Calculated properties

r2SCAN+rVV10 run on I-covered Co(0001) (1.2 I atoms per nm² on the terrace), etch step *CoI + *I → CoI2(g) (the Co is an adatom, and takes I from the terrace), 0.84 nm² cell finished: Bader charge of the reacting I atom at the transition state = -0.36 e